Simulation summary

compound; case; functional; remark; result
gaseous RhCl3; 10 Pa in 100 Pa of N2; unimolecular rate theory on ωB97M(2)//PBE0-D3(BJ); "the same calculation in ωB97M-V missed its lab check on main-group rates; the vapour is mostly oligomers, which may decompose faster; faster routes may be missing; the fastest channel needs a change of spin, so may be far slower; a ground state's spin is unsure"; "log10 of an upper bound on the summed one-step unimolecular decomposition rates via monomers in s⁻¹ at 100 °C -24.4; log10 of an upper bound on the summed one-step unimolecular decomposition rates via monomers in s⁻¹ at 200 °C -15.4; log10 of an upper bound on the summed one-step unimolecular decomposition rates via monomers in s⁻¹ at 300 °C -9.7; log10 of an upper bound on the summed one-step unimolecular decomposition rates via monomers in s⁻¹ at 400 °C -5.7; temperature at which an upper bound on the total one-step unimolecular decomposition rate by way of monomers reaches 0.01 s⁻¹ 545 °C"
gaseous ScBr3; 10 Pa in 100 Pa of N2; unimolecular rate theory on PBE0-D3(BJ); "the same calculation in ωB97M-V missed its lab check on main-group rates; the vapour is mostly oligomers, which may decompose faster; faster routes may be missing"; "log10 of an upper bound on the summed one-step unimolecular decomposition rates via monomers in s⁻¹ at 100 °C -51.3; log10 of an upper bound on the summed one-step unimolecular decomposition rates via monomers in s⁻¹ at 200 °C -36.3; log10 of an upper bound on the summed one-step unimolecular decomposition rates via monomers in s⁻¹ at 300 °C -26.6; log10 of an upper bound on the summed one-step unimolecular decomposition rates via monomers in s⁻¹ at 400 °C -19.9"